Q: What does DFT (PBE) give for orthorhombic AsCa₃Sb (space group Pmm2) (biaxially strained by +2% in the (001) plane, cell otherwise fixed) (remark: doubtful)?
A: The harmonic mean of the directional hole effective masses is 0.729 m0.

Task: estimate the AM05 result for tetragonal Ba₂O₆PbSn (space group I4/m) (at p = 6 GPa).
Answer: harmonic mean of the directional hole effective masses 1.354 m0

Task: estimate the DFT (PBEsol) result for rhombohedral BaSnTe₂ (space group R3̄m) (remark: doubtful).
Answer: harmonic mean of the directional hole effective masses 0.318 m0

Q: What does LAK give for tetragonal ordered AlP₀.₈As₀.₂ (space group I4̄m2)?
A: The harmonic mean of the directional hole effective masses is 0.408 m0.